DFT results

r²SCAN+rVV10 run on SiMe3(NMe2) adsorbed on fluorinated bixbyite Y2O3(111), with 9.3 F per nm², molecularly adsorbed at 0.52 per nm² (remark: one of several forms of this termination) finished: shortest bond from adsorbate N to surface Y = 2.71 Å, largest change in Si-N bond length on adsorption = 0.066 Å, largest change in C-N bond length on adsorption = 0.033 Å